Calculated properties

Formula; System; Theory; Remark; Result
amorphous In-Zn oxide (In:Zn = 5:1); "In atom (neighbours O at 2.13, 2.17, 2.19, 2.20 and 2.37 Å; H at 1.91 Å; nearest metal Zn at 2.75 Å; 1.91 Å from the defect) at interstitial H (charge -1; as H on metal; nearest metals In at 1.9 Å, In at 1.9 Å, In at 3.2 Å, In at 3.2 Å and In at 3.5 Å)"; HSE06 on r2SCAN geometries; "such values missed their lab check, which had only other elements; a learned potential made the glass; usually not the lowest form at this charge; includes a lasting rearrangement of the glass"; "C_Q (e²qQ/h) of ¹¹⁵In 203 MHz; EFG asymmetry parameter η 0.70"
a-InGaO (In:Ga = 1:1); "In atom (bonded to 6 O; 3.31 Å from the defect) at an O vacancy holding one H (charge +1; as H on metal; the missing O was bonded to 2 In and 1 Ga; nearest metals Ga at 1.7 Å, In at 2.2 Å, In at 2.3 Å, In at 3.6 Å and In at 3.7 Å)"; HSE06 on r2SCAN geometries; "such values missed their lab check, which had only other elements; a learned potential made the glass"; C_Q (e²qQ/h) of ¹¹⁵In 211 MHz
a-InZnO (In:Zn = 1:2); In atom (bonded to 6 O at 2.05 to 2.48 Å), melt-quench model no. 7, without defects; HSE06 on r2SCAN geometries; "such values missed their lab check, which had only other elements; a learned potential made the glass"; C_Q (e²qQ/h) of ¹¹⁵In -292 MHz
amorphous In-Zn oxide (In:Zn = 2:1); "In atom (bonded to 6 O; 2.87 Å from the defect) at interstitial H (charge -1; as a hydroxyl; nearest metals Zn at 2.4 Å, Zn at 2.7 Å, Zn at 2.7 Å, In at 2.8 Å and In at 2.9 Å)"; HSE06 on r2SCAN geometries; "such values missed their lab check, which had only other elements; a learned potential made the glass; it may ionize in a larger cell; metals trap two of the electrons, and in HSE06 such forms are almost never as stable as charge +1; includes a lasting rearrangement of the glass"; C_Q (e²qQ/h) of ¹¹⁵In 104 MHz
amorphous In-Ga-Zn oxide (In:Ga:Zn = 3:1:1); "In atom (bonded to 5 O; 2.36 Å from the defect) at an O vacancy holding two H (charge +2; as one H on metal and a hydroxyl; the missing O was bonded to 3 In and 1 Zn; nearest metals In at 2.1 Å, In at 2.2 Å, Zn at 2.7 Å, In at 2.7 Å and Zn at 2.9 Å)"; LAK on r2SCAN geometries; "such values missed their lab check, which had only other elements; a learned potential made the glass"; C_Q (e²qQ/h) of ¹¹⁵In -273 MHz
a-InGaO (In:Ga = 1:5); "In atom (bonded to 6 O; 3.07 Å from the defect) at interstitial H (charge +1; as a hydroxyl; nearest metals Ga at 2.4 Å, In at 2.6 Å, Ga at 2.7 Å, Ga at 2.9 Å and Ga at 3.0 Å)"; HSE06 on r2SCAN geometries; "such values missed their lab check, which had only other elements; a learned potential made the glass"; C_Q (e²qQ/h) of ¹¹⁵In -188 MHz
a-In–Ga–Zn–O with cation ratio In:Ga:Zn = 2:3:1; "In atom (bonded to 6 O; 3.90 Å from the defect) at an O vacancy holding one H (charge +1; as H on metal; the missing O was bonded to 2 In and 2 Ga; nearest metals In at 2.1 Å, Ga at 2.2 Å, Ga at 2.4 Å, In at 2.5 Å and Zn at 2.9 Å)"; r²SCAN; "such values missed their lab check, which had only other elements; a learned potential made the glass"; "C_Q (e²qQ/h) of ¹¹⁵In -264 MHz; EFG asymmetry parameter η 0.55"
amorphous In-Ga-Zn oxide (In:Ga:Zn = 2:1:1); "In atom (bonded to 4 O; 3.85 Å from the defect) at an O vacancy with one H 2.6 Å away (charge -1; as H on metal; the missing O was bonded to 3 In; the metals nearest to the vacant site are In at 1.7 Å, In at 1.8 Å, In at 2.3 Å, In at 3.1 Å and Ga at 3.4 Å)"; r²SCAN; "such values missed their lab check, which had only other elements; a learned potential made the glass; it may ionize in a larger cell; metals trap two of the electrons, and in HSE06 such forms are almost never as stable as charge +1"; "C_Q (e²qQ/h) of ¹¹⁵In 146 MHz; EFG asymmetry parameter η 0.50"
a-InGaO (In:Ga = 1:2); "In atom (bonded to 5 O; 3.28 Å from the defect) at an O vacancy holding two H (charge +2; as one H on metal and a hydroxyl; the missing O was bonded to 2 Ga; nearest metals Ga at 1.8 Å, Ga at 2.0 Å, Ga at 2.7 Å, In at 3.3 Å and In at 3.5 Å)"; HSE06 on r2SCAN geometries; "such values missed their lab check, which had only other elements; a learned potential made the glass"; C_Q (e²qQ/h) of ¹¹⁵In 276 MHz
amorphous In-Ga-Zn oxide (In:Ga:Zn = 1:1:4); "In atom (bonded to 5 O; 2.74 Å from the defect) at an O vacancy holding two H (charge +2; as one H on metal and a hydroxyl; the missing O was bonded to 1 In, 1 Ga and 2 Zn; nearest metals Ga at 1.9 Å, Zn at 2.0 Å, In at 2.6 Å, Ga at 3.3 Å and Zn at 3.5 Å)"; LAK on r2SCAN geometries; "such values missed their lab check, which had only other elements; a learned potential made the glass; the structure isn't a minimum in HSE06"; C_Q (e²qQ/h) of ¹¹⁵In 274 MHz
a-In–Ga–Zn–O with cation ratio In:Ga:Zn = 3:2:1; "In atom (with a share of the trapped electrons; neighbours O at 2.14, 2.15, 2.18, 2.24 and 2.39 Å; nearest metal In at 3.11 Å; 1.97 Å from the defect) at an O vacancy with one H 2.8 Å away (charge -1; as H on metal; the missing O was bonded to 4 In; the metals nearest to the vacant site are In at 1.7 Å, In at 2.0 Å, In at 2.2 Å, In at 2.4 Å and Ga at 3.4 Å)"; r²SCAN; "such values missed their lab check, which had only other elements; a learned potential made the glass; it may ionize in a larger cell; metals trap two of the electrons, and in HSE06 such forms are almost never as stable as charge +1; the sign means little, as η is near 1"; "C_Q (e²qQ/h) of ¹¹⁵In -175 MHz; EFG asymmetry parameter η 0.91"
a-In₂O₃; "In atom (bonded to 6 O; to 5 O without the defect; 3.45 Å from the defect) at an O vacancy (charge +2; the missing O was bonded to 3 In; nearest metals In at 2.2 Å, In at 2.3 Å, In at 2.4 Å, In at 3.1 Å and In at 3.2 Å)"; HSE06 on r2SCAN geometries; "such values missed their lab check, which had only other elements; a learned potential made the glass"; C_Q (e²qQ/h) of ¹¹⁵In 269 MHz
a-InZnO (In:Zn = 1:1); "In atom (with a share of the trapped electrons; neighbours O at 2.14, 2.14, 2.22 and 2.52 Å; nearest metal Zn at 2.61 Å; 2.33 Å from the defect) at an O vacancy holding one H (charge -1; as H on metal; the missing O was bonded to 3 In; nearest metals In at 2.1 Å, In at 2.2 Å, In at 2.3 Å, Zn at 3.1 Å and Zn at 3.2 Å)"; r²SCAN; "such values missed their lab check, which had only other elements; a learned potential made the glass; it may ionize in a larger cell; metals trap two of the electrons, and in HSE06 such forms are almost never as stable as charge +1"; "C_Q (e²qQ/h) of ¹¹⁵In -304 MHz; EFG asymmetry parameter η 0.67"
a-In–Ga–Zn–O with cation ratio In:Ga:Zn = 4:1:1; "In atom (bonded to 5 O; 2.96 Å from the defect) at interstitial H (charge -1; as H on metal; nearest metals Zn at 1.6 Å, In at 2.4 Å, Ga at 2.9 Å, In at 3.0 Å and In at 3.0 Å)"; r²SCAN; "such values missed their lab check, which had only other elements; a learned potential made the glass; usually not the lowest form at this charge"; "C_Q (e²qQ/h) of ¹¹⁵In 177 MHz; EFG asymmetry parameter η 0.65"
a-In–Ga–Zn–O with cation ratio In:Ga:Zn = 5:1:3; In atom (bonded to 6 O at 2.13 to 2.49 Å), melt-quench model no. 5, without defects; HSE06 on r2SCAN geometries; "such values missed their lab check, which had only other elements; a learned potential made the glass"; C_Q (e²qQ/h) of ¹¹⁵In 147 MHz
a-InGaO (In:Ga = 2:1); "In atom (bonded to 6 O; 3.99 Å from the defect) at interstitial H (charge +1; as a hydroxyl; nearest metals In at 2.3 Å, In at 2.5 Å, In at 2.8 Å, In at 2.8 Å and In at 2.8 Å)"; LAK on r2SCAN geometries; "such values missed their lab check, which had only other elements; a learned potential made the glass"; C_Q (e²qQ/h) of ¹¹⁵In 187 MHz
a-In–Ga–Zn–O with cation ratio In:Ga:Zn = 10:1:1; In atom (bonded to 6 O at 2.08 to 2.35 Å), melt-quench model no. 6, without defects; HSE06 on r2SCAN geometries; "such values missed their lab check, which had only other elements; a learned potential made the glass; the sign means little, as η is near 1"; C_Q (e²qQ/h) of ¹¹⁵In -221 MHz
a-In–Ga–Zn–O with cation ratio In:Ga:Zn = 2:1:3; "In atom (bonded to 6 O; 3.97 Å from the defect) at an O vacancy (charge +2; the missing O was bonded to 2 In and 1 Zn; nearest metals Zn at 2.4 Å, Zn at 2.6 Å, In at 2.7 Å, In at 3.0 Å and In at 3.1 Å)"; r²SCAN; "such values missed their lab check, which had only other elements; a learned potential made the glass"; "C_Q (e²qQ/h) of ¹¹⁵In 190 MHz; EFG asymmetry parameter η 0.42"
a-InGaZnO₄; "In atom (bonded to 5 O; 3.92 Å from the defect) at an O vacancy holding one H (charge -1; as H on metal; the missing O was bonded to 1 In and 2 Ga; nearest metals Ga at 1.7 Å, Ga at 1.8 Å, In at 2.4 Å, Zn at 2.8 Å and Zn at 3.2 Å)"; HSE06 on r2SCAN geometries; "such values missed their lab check, which had only other elements; a learned potential made the glass; metals trap two of the electrons, and in HSE06 such forms are almost never as stable as charge +1"; C_Q (e²qQ/h) of ¹¹⁵In 289 MHz
amorphous In-Ga-Zn oxide (In:Ga:Zn = 1:3:6); "In atom (with a share of the trapped electrons; neighbours O at 2.15, 2.25, 2.27 and 2.55 Å; nearest metal Zn at 2.73 Å; 1.64 Å from the defect) at an O vacancy with one H 3.6 Å away (charge -1; as H on metal; the missing O was bonded to 4 Zn; the metals nearest to the vacant site are Zn at 1.6 Å, In at 1.6 Å, Zn at 1.9 Å, Zn at 3.3 Å and Zn at 3.5 Å)"; HSE06 on r2SCAN geometries; "such values missed their lab check, which had only other elements; a learned potential made the glass; metals trap two of the electrons, and in HSE06 such forms are almost never as stable as charge +1"; "C_Q (e²qQ/h) of ¹¹⁵In -319 MHz; EFG asymmetry parameter η 0.23"
a-In–Ga–Zn–O with cation ratio In:Ga:Zn = 2:1:2; "In atom (bonded to 4 O and 1 H; to 4 O without the defect; 1.94 Å from the defect) at an O vacancy holding one H (charge +1; as H on metal; the missing O was bonded to 2 In and 1 Ga; nearest metals In at 2.0 Å, Ga at 2.0 Å, In at 2.1 Å, Ga at 3.2 Å and Zn at 3.6 Å)"; r²SCAN; "such values missed their lab check, which had only other elements; a learned potential made the glass; includes a lasting rearrangement of the glass"; "C_Q (e²qQ/h) of ¹¹⁵In 273 MHz; EFG asymmetry parameter η 0.72"
a-In–Ga–Zn–O with cation ratio In:Ga:Zn = 1:2:1; "In atom (bonded to 6 O; 3.00 Å from the defect) at interstitial H (charge +1; as a hydroxyl; nearest metals Ga at 2.5 Å, Ga at 2.5 Å, Zn at 2.9 Å, In at 3.0 Å and In at 3.9 Å)"; r²SCAN; "such values missed their lab check, which had only other elements; a learned potential made the glass"; "C_Q (e²qQ/h) of ¹¹⁵In 217 MHz; EFG asymmetry parameter η 0.66"
amorphous In-Ga oxide (In:Ga = 3:1); In atom (bonded to 6 O at 2.13 to 2.35 Å), defect-free, quenched sample 8; HSE06 on r2SCAN geometries; "such values missed their lab check, which had only other elements; a learned potential made the glass"; C_Q (e²qQ/h) of ¹¹⁵In 151 MHz
amorphous In-Ga-Zn oxide (In:Ga:Zn = 1:4:1); In atom (bonded to 5 O at 2.10 to 2.12 Å), defect-free, quenched sample 6; HSE06 on r2SCAN geometries; "such values missed their lab check, which had only other elements; a learned potential made the glass"; C_Q (e²qQ/h) of ¹¹⁵In 151 MHz